First-principles data

With HSE06-D3(BJ)//r2SCAN+rVV10, we obtain for the reaction Zr(dmae)2* + 2 F* → Zr vacancy + ZrF2(dmae)2(g) (dmae = 2-dimethylaminoethoxide) at a top Zr atom (originally bonded to 6 F; already out on the surface, 6.4 Å from its lattice site) on surface-fluorinated monoclinic ZrO2(-111) (F coverage: 18.0 atoms/nm²) (1.33 nm² supercell with the surface rebuilt) (remark: not checked against measurements; includes a rearrangement of the surface; the surface has many rebuilt forms, and lower ones may exist; the surface is metastable, as it has a lower form) an etch product desorption energy of 3.99 eV.